Simulation summary

[DFT-r2SCAN] Nb6GeTe (Pm-3), interstitial O: difference in total cell magnetic moment (with minus without one interstitial O atom) = 0.00 Bohr magnetons